[PBE] cubic aluminum indium arsenide (Al₃InAs₄) (space group P4̄3m, No. 215), -0.5% uniaxial strain along [110]: lowest zone-centre optic mode frequency (negative when imaginary) = 68.19 cm^-1
[LDA] MnVS3 (space group C2/m): magnetic moment = 0.00 μ_B/atom
[PBE] monoclinic thallium zinc zirconium sulfide (Tl₂ZnZrS₄) (space group C2/m, No. 12), +3% biaxial strain in the (001) plane: harmonic mean of the directional hole effective masses = 0.645 m_e, strain-induced change in total energy = 7.902 meV per atom, mean in-plane stress (negative in compression) = 1.645 GPa
[PBE0@PBE] cadmium iodide (CdI₂), two-dimensional crystal: CBM depth below vacuum = 3.13 eV